{"formula": "CoSn-type PtTl(0001) slab", "xc": "DFT-r2SCAN", "surface energy σ [J m-2]": 0.57}
{"formula": "sulvanite Cu3NbTe4", "sg": "P-43m", "case": "(100) surface", "xc": "DFT-r2SCAN", "remark": "may be polar", "surface energy σ [J m-2]": 0.53}
{"formula": "orthorhombic NaCuO(1 0 0) slab", "sg": "No. 67", "xc": "DFT-r2SCAN", "remark": "may be polar", "surface energy σ [J m-2]": 1.24}
{"formula": "tetragonal Li₂Ti₃Pd₂AuIn₂Al(1 1 2) slab", "sg": "No. 119", "xc": "DFT-r2SCAN", "surface energy σ [J m-2]": 1.51}
{"formula": "tetragonal GaGe₂(1 0 2) slab", "sg": "No. 141", "xc": "DFT-r2SCAN", "surface energy σ [J m-2]": 0.74}
{"formula": "trigonal Cd₃Te₂S(112̄0) slab", "sg": "No. 156", "xc": "r2SCAN+rVV10", "surface energy σ [J m-2]": 0.35}
{"formula": "Pt6Si5", "sg": "P21/m", "case": "(001) surface", "xc": "DFT-r2SCAN", "surface energy σ [J m-2]": 1.56}
{"formula": "tetragonal MgHg₂(1 1 0) slab", "sg": "No. 139", "xc": "DFT-PBEsol", "surface energy σ [J m-2]": 0.40}
{"formula": "orthorhombic Sc₂GeSi(1 1 1) slab", "sg": "No. 38", "xc": "r2SCAN+rVV10", "surface energy σ [J m-2]": 1.36}
{"formula": "monoclinic SrAs₂(1 1 1̄) slab", "sg": "No. 14", "xc": "r2SCAN+rVV10", "surface energy σ [J m-2]": 0.70}
{"formula": "monoclinic Sr₃IrO₆(1 1 1) slab", "sg": "No. 14", "xc": "DFT-r2SCAN", "surface energy σ [J m-2]": 1.09}
{"formula": "monoclinic Be₂Si₃O₈(2 0 1̄) slab", "sg": "No. 5", "xc": "DFT-r2SCAN", "surface energy σ [J m-2]": 0.94}